Computed values

When the (013) surface of ErFeRu (Imma) is calculated with r2SCAN+rVV10, the surface energy per unit area is 2.2 J m-2.
We ran DFT (r2SCAN) on a tetragonal V2Ru3Be(102) slab (P4/mmm, No. 123) and found that its surface energy per unit area is 3.0 J m-2.
When a tetragonal MnIrO4(301) slab (I4_1md, No. 109) is calculated with DFT (r2SCAN) (remark: may be polar), the surface energy per unit area is 1.7 J m-2.
When an orthorhombic Fe5Co(010) slab (Cmmm, No. 65) is calculated with DFT (r2SCAN), the surface energy per unit area is 2.6 J m-2.
When a trigonal CdPdAs4O12(0001) slab (P-31m, No. 162) is calculated with DFT (r2SCAN), the surface energy per unit area is 0.9 J m-2.
When an orthorhombic Mg7Cd24ZnTe32(010) slab (Fmm2, No. 42) is calculated with DFT (r2SCAN), the surface energy per unit area is 0.3 J m-2.
When the (010) surface of TlBrF (Pm) is calculated with r2SCAN+rVV10 (remark: may be polar), the surface energy per unit area is 0.5 J m-2.
We ran DFT (r2SCAN) on the (011) surface of GdZn2 (Imma) and found that its surface energy per unit area is 1.0 J m-2.
When a triclinic CuMgP2O7(012) slab (P-1, No. 2) is calculated with r2SCAN+U+rVV10, the surface energy per unit area is 1.0 J m-2.
When a monoclinic Hg2BeTe3(010) slab (Cc, No. 9) is calculated with r2SCAN+rVV10, the surface energy per unit area is 0.3 J m-2.
When a tetragonal Ba11Sr4LuO16(100) slab (I4/mmm, No. 139) is calculated with DFT (r2SCAN), the surface energy per unit area is 0.4 J m-2.
When a tetragonal LuAg16Ga7B8Se32(100) slab (I-4, No. 82) is calculated with DFT (r2SCAN) (remark: perhaps lowered by a distortion), the surface energy per unit area is 0.7 J m-2.
We ran DFT (r2SCAN) on an orthorhombic Ca3Al2Ge2(001) slab (Immm, No. 71) and found that its surface energy per unit area is 0.5 J m-2.
We ran DFT (r2SCAN) on an orthorhombic Ga16Al16BiAs31(010) slab (Fmm2, No. 42) and found that its surface energy per unit area is 0.8 J m-2.
We ran r2SCAN+rVV10 on the (101) surface of Cs2SnTe4 (Pnma) and found that its surface energy per unit area is 0.2 J m-2.
When a pyrite platinum diphosphide(100) slab is calculated with DFT (r2SCAN), the surface energy per unit area is 1.6 J m-2.
We ran DFT (r2SCAN) on an orthorhombic U2Ge3Si3(112) slab (Pmmm, No. 47) and found that its surface energy per unit area is 1.0 J m-2.
We ran DFT (r2SCAN) on a tetragonal LaAl4(101) slab (I4/mmm, No. 139) and found that its surface energy per unit area is 1.0 J m-2.
We ran DFT (r2SCAN) on an orthorhombic BaMn2O3(105) slab (Immm, No. 71) and found that its surface energy per unit area is 1.0 J m-2.
When the (111) surface of C15 CaPt2 (Fd-3m) is calculated with DFT (r2SCAN), the surface energy per unit area is 1.4 J m-2.
When a hexagonal iridium monoboride(21-31) slab (P-6m2, No. 187) is calculated with DFT (PBEsol), the surface energy per unit area is 2.3 J m-2.
We ran DFT (r2SCAN) on an orthorhombic YAlC(130) slab (Cmcm, No. 63) and found that its surface energy per unit area is 1.4 J m-2.
When the (103) surface of KBa2Al2F11 (I4/mmm) is calculated with DFT (r2SCAN), the surface energy per unit area is 0.4 J m-2.
We ran DFT (r2SCAN) on the (10-1) surface of SrCa3Cu (P21/m) and found that its surface energy per unit area is 0.4 J m-2.